Simulation summary

RPBE on rescaled r2SCAN geometries predicts that a freestanding (110) thin film (t = 3.1 nm) of ScAl (space group Pm$\bar{3}$m, #221) (at 300 K, for charge transport in the [1$\bar{1}$0] direction in a slab of 13 atomic planes) (remark: not checked against measurements) has a width-normalized ballistic conductance at ΔE$_F$ = -0.2 eV of 15.6 G₀/nm, a width-normalized ballistic conductance at ΔE$_F$ = -0.1 eV of 15.1 G₀/nm, a width-normalized ballistic conductance at ΔE$_F$ = +0.1 eV of 15.1 G₀/nm and a width-normalized ballistic conductance at ΔE$_F$ = +0.2 eV of 17.0 G₀/nm.

r2SCAN meta-GGA predicts that a free-standing 0.75 nm thick (101) film of CuAl2 (space group I4/mcm) (12 atomic layers, both faces Al-terminated and cut 0.34 Å above the next Cu layer, with 4.3 N atoms/nm² adsorbed in an ordered layer on the top face, 300 K, current along [010]) (remark: not checked against measurements; partly reconstructed from the ideal cut) has a width-normalized ballistic conductance at ΔE$_F$ = -0.2 eV of 4.50 G₀/nm, a width-normalized ballistic conductance at ΔE$_F$ = -0.1 eV of 4.38 G₀/nm, a width-normalized ballistic conductance at ΔE$_F$ = +0.1 eV of 4.41 G₀/nm and a width-normalized ballistic conductance at ΔE$_F$ = +0.2 eV of 4.77 G₀/nm.

PBEsol on rescaled r2SCAN geometries gives a freestanding (0001) thin film (t = 3.02 nm) of molybdenum phosphide (space group P$\bar{6}$m2, #187) (19 atomic planes, Mo termination on each side, ordered N adsorption on the top surface at 5.5 atoms nm⁻², [11$\bar{2}$0] transport at 300 K) (remark: not checked against measurements) a Sharvin conductance per unit width of 20.4 G₀/nm, a Sharvin conductance per unit cross section G$_{Sh}$/A of 0.526 ×10¹⁵ S/m², a ballistic conductance per area normalized to the bulk value of 0.838, a σ/σ$_{bulk}$ in the constant relaxation time approximation with τ = τ$_{bulk}$ of 0.548 and a ballistic conductance normalised by that of the bare film for the same transport direction of 0.847.

r2SCAN meta-GGA gives a free-standing 1.19 nm thick (111) film of Au (space group Fm-3m) (5 atomic layers, with 6.8 H atoms/nm² adsorbed in an ordered layer on the top face, 300 K, current along [1-21]) (remark: not checked against measurements; the adsorbed layer is unstable against desorbing as molecules) a width-normalized ballistic conductance at ΔE$_F$ = -0.2 eV of 10.7 G₀/nm, a width-normalized ballistic conductance at ΔE$_F$ = -0.1 eV of 10.9 G₀/nm, a width-normalized ballistic conductance at ΔE$_F$ = +0.1 eV of 10.1 G₀/nm and a width-normalized ballistic conductance at ΔE$_F$ = +0.2 eV of 10.4 G₀/nm.